Calculated properties

Calculations on the reaction hexyne → C6H9* + H* (by C-H scission; hexyne = 3-hexyne) on bare (001) face of TiSi$_{2}$ in the C54 structure (Strukturbericht notation) (1.57 nm² surface unit cell, gas-phase pressure of 10 Pa) with transition-state theory on rev-vdW-DF2//r2SCAN+rVV10 (remark: this method missed its lab check on sticking probabilities; the adsorbed molecule has a nearly broken bond; the slab has a lower form) yield an Arrhenius activation energy for reaction from the adsorbed state (250 °C) of 0.51 eV and a common logarithm of the forward reaction rate coefficient (per second, from the adsorbed state) at 250 °C of 8.1.
With transition-state theory on r2SCAN+rVV10, we obtain for the reaction WF6 → WF5* + F* at a full inhibitor layer of aniline (bound by aniline → C6H6N* + ½ H2; 4.5 per nm²), less one molecule per cell, on bare TiN(100) surface (1.78 nm² surface unit cell, gas-phase pressure of 10 Pa) (remark: not checked against measurements; from a constrained structure, not a true saddle; the adsorbed precursor is ionized, so this holds only at about one per cell; the rate leaves out the wait in a deeper state, so may be far too fast; the top may be a constrained point on the way into the layer; with estimated vibrations) an Arrhenius activation energy for reaction from the adsorbed state (400 °C) of 0.27 eV, a log10 of the prefactor of the reaction from the adsorbed state in s⁻¹ at 400 °C of 12.2 and a common logarithm of the forward reaction rate coefficient (per second, from the adsorbed state) at 400 °C of 10.2.
Calculations on the reaction O-H* + RuCp2 → O-Ru(C5H5)* + CpH (RuCp2 = bis(cyclopentadienyl)ruthenium) at a full inhibitor layer of (dimethylamino)trimethylsilane (bound by SiMe3(NMe2) + H* → SiC3H9* + C2H7N; 2.8 per nm²) on amorphous SiO$_{2}$ with 4.1 OH/nm² (1.45 nm² surface unit cell, gas-phase pressure of 10 Pa) with transition-state theory on r2SCAN+rVV10 (remark: not checked against measurements; one patch of a glass that a learned potential made; the slab has a lower form; with estimated vibrations) yield an Arrhenius activation energy for reaction from the adsorbed state (250 °C) of 3.81 eV, a log10 of the prefactor of the reaction from the adsorbed state in s⁻¹ at 250 °C of 11.6, a common logarithm of the forward reaction rate coefficient (per second, from the adsorbed state) at 250 °C of -25.1, a log10 of the back-reaction rate constant in s⁻¹ at 250 °C of 4.6 and a log10 of the probability of reaction per gas-surface collision at 250 °C of -37.3.
Calculations on the reaction GaMe3 → GaMe2* + Me* (GaMe3 = trimethylgallium) at a full inhibitor layer of (dimethylamino)trimethylsilane (bound by SiMe3(NMe2) → SiC5H14N* + ½ H2; 2.0 per nm²) on clean molybdenum (110) surface (1.54 nm² surface unit cell, gas-phase pressure of 10 Pa) with transition-state theory on rev-vdW-DF2//r2SCAN+rVV10 (remark: not checked against measurements; from a constrained structure, not a true saddle; the inhibitors move aside, over an unknown barrier; the top may be a constrained point on the way into the layer; with estimated vibrations) yield an Arrhenius activation energy for reaction from the adsorbed state (250 °C) of 0.17 eV, a common logarithm of the forward reaction rate coefficient (per second, from the adsorbed state) at 250 °C of 10.4, a log10 of the back-reaction rate constant in s⁻¹ at 250 °C of -0.4 and a log10 of the gross forward rate per site in s⁻¹ at 250 °C, not corrected for the reverse reaction of 0.9.
With transition-state theory on rev-vdW-DF2//r2SCAN+rVV10, we obtain for the reaction C2H3O2* + NH3 → AcOH + NH2* at a full inhibitor layer of acetic acid (bound by AcOH → C2H3O2* + ½ H2; 6.7 per nm²) on clean copper (111) surface (1.48 nm² surface unit cell, gas-phase pressure of 10 Pa) (remark: r2SCAN+rVV10 missed its lab check on layers' densities and losses; includes a rearrangement of the surface; other bonds change too) an Arrhenius activation energy for reaction from the adsorbed state (250 °C) of 0.59 eV and a common logarithm of the forward reaction rate coefficient (per second, from the adsorbed state) at 250 °C of 7.0.
Calculations on the reaction Mo(PhEt)2 → C16H19Mo* + H* (by C-H scission; Mo(PhEt)2 = bis(ethylbenzene)molybdenum) on bare Ru(0001) (1.01 nm² cell, gas at 10 Pa) with transition-state theory on rev-vdW-DF2//r2SCAN+rVV10 (remark: this method missed its lab check on sticking probabilities; crowded by its periodic images; the adsorbed molecule has a nearly broken bond) yield an Arrhenius activation energy for reaction from the adsorbed state (250 °C) of 0.23 eV and a common logarithm of the forward reaction rate coefficient (per second, from the adsorbed state) at 250 °C of 12.2.
Calculations on the reaction O-H* + Ru(EtCp)2 → O-Ru(EtCp)* + EtCpH (Ru(EtCp)2 = bis(ethylcyclopentadienyl)ruthenium) at a full inhibitor layer of acetic acid (bound by AcOH + OH* → C2H3O2* + H2O; 5.4 per nm²), less one molecule per cell, on amorphous Al$_{2}$O$_{3}$ with 7.2 OH/nm² (1.11 nm² surface unit cell, gas-phase pressure of 10 Pa) with transition-state theory on optB88-vdW//r2SCAN+rVV10 (remark: not checked against measurements; from a constrained structure, not a true saddle; one patch of a glass that a learned potential made; the reference layer relaxed to a lower form; the slab has a lower form; with estimated vibrations) yield an Arrhenius activation energy for reaction from the adsorbed state (250 °C) of 2.47 eV, a common logarithm of the forward reaction rate coefficient (per second, from the adsorbed state) at 250 °C of -11.9, a log10 of the back-reaction rate constant in s⁻¹ at 250 °C of 7.1 and a log10 of the probability of reaction per gas-surface collision at 250 °C of -20.0.
Calculations on the reaction N-H* + Ru(tmm)(CO)3 → N-Ru(CO)3(tmm·H)* (Ru(tmm)(CO)3 = tricarbonyl(trimethylenemethane)ruthenium) at a full inhibitor layer of 2,2,6,6-tetramethyl-3,5-heptanedione (enol) (bound by Hthd + NH2* → C11H19O2* + NH3; 1.7 per nm²), less one molecule per cell, on amorphous Si$_{3}$N$_{4}$ surface with 4.3 NH$_{2}$ nm⁻² and 4.3 NH nm⁻² (1.16 nm² surface unit cell, gas-phase pressure of 10 Pa) with transition-state theory on ωB97M-V//r2SCAN+rVV10 (remark: not checked against measurements; from a constrained structure, not a true saddle; its edge-sharing tetrahedra may be unusually reactive; one patch of a glass that a learned potential made; the reference layer relaxed to a lower form; the slab has a lower form; the true top may be higher; with estimated vibrations) yield an Arrhenius activation energy for reaction from the adsorbed state (250 °C) of 1.39 eV, a common logarithm of the forward reaction rate coefficient (per second, from the adsorbed state) at 250 °C of -0.2, a log10 of the back-reaction rate constant in s⁻¹ at 250 °C of 4.9 and a log10 of the gross forward rate per site in s⁻¹ at 250 °C, not corrected for the reverse reaction of -6.1.
With transition-state theory on optB88-vdW//r2SCAN+rVV10, we obtain for the reaction Ru(tmm)(CO)3 → C7H5O3Ru* + H* (by C-H scission; Ru(tmm)(CO)3 = tricarbonyl(trimethylenemethane)ruthenium) on clean cobalt (0001) surface (0.84 nm² surface unit cell, gas-phase pressure of 10 Pa) (remark: r2SCAN+rVV10 missed its lab check on sticking probabilities; the adsorbed molecule has a nearly broken bond; with estimated vibrations) an Arrhenius activation energy for reaction from the adsorbed state (250 °C) of 0.45 eV and a common logarithm of the forward reaction rate coefficient (per second, from the adsorbed state) at 250 °C of 8.9.
Calculations on the reaction Ta(NMe2)5 → Ta(NMe2)4* + NMe2* (Ta(NMe2)5 = pentakis(dimethylamido)tantalum) at a full inhibitor layer of (dimethylamino)trimethylsilane (bound by SiMe3(NMe2) → SiC5H14N* + ½ H2; 2.0 per nm²) on clean tungsten (110) surface (1.48 nm² surface unit cell, gas-phase pressure of 10 Pa) with transition-state theory on optB88-vdW//r2SCAN+rVV10 (remark: not checked against measurements; the inhibitors move aside, over an unknown barrier; with estimated vibrations) yield an Arrhenius activation energy for reaction from the adsorbed state (250 °C) of 2.71 eV, a common logarithm of the forward reaction rate coefficient (per second, from the adsorbed state) at 250 °C of -16.5 and a log10 of the probability of reaction per gas-surface collision at 250 °C of -29.1.
With transition-state theory on HSE06-D3(BJ)//r2SCAN+rVV10, we obtain for the reaction O-H* + MoO2Cl2 → O-MoO2Cl* + HCl at a full inhibitor layer of (dimethylamino)trimethylsilane (bound by SiMe3(NMe2) + H* → SiC3H9* + C2H7N; 3.4 per nm²), less one molecule per cell, on Si(100)-(2×1) surface with one OH and one H per dimer and all OH groups aligned on one side of the row (1.18 nm² surface unit cell, gas-phase pressure of 10 Pa) (remark: not checked against measurements; an unconfirmed saddle; with estimated vibrations) an Arrhenius activation energy for reaction from the adsorbed state (400 °C) of 0.90 eV, a common logarithm of the forward reaction rate coefficient (per second, from the adsorbed state) at 400 °C of 6.5 and a log10 of the probability of reaction per gas-surface collision at 400 °C of -4.8.
With transition-state theory on optB88-vdW//r2SCAN+rVV10, we obtain for the reaction HfCl4 → HfCl3* + Cl* at a full inhibitor layer of bis(dimethylamino)dimethylsilane (bound by SiMe2(NMe2)2 → SiC6H17N2* + ½ H2; 1.2 per nm²) on clean platinum (111) surface (1.67 nm² surface unit cell, gas-phase pressure of 10 Pa) (remark: not checked against measurements; with estimated vibrations) an Arrhenius activation energy for reaction from the adsorbed state (250 °C) of 0.41 eV, a common logarithm of the forward reaction rate coefficient (per second, from the adsorbed state) at 250 °C of 9.1, a log10 of the back-reaction rate constant in s⁻¹ at 250 °C of 11.4 and a log10 of the gross forward rate per site in s⁻¹ at 250 °C, not corrected for the reverse reaction of 4.1.